{"formula": "O vacancy with 2 N in place of 2 O beside it near the interface of amorphous HfO2 on monolayer MoS2", "case": "1.1 Å from interface 1 on the amorphous HfO2 side", "xc": "TASK", "remark": "one site in one model; a metastable level in HSE06; involves a charge at which two N have bonded as N2 or its anion; the defect moves or rebonds away from this site; includes a wider rearrangement of the stack; the same calculation in HSE06 missed its lab check", "E_t − E_V (+5/+4, ML MoS2) [eV]": 1.46}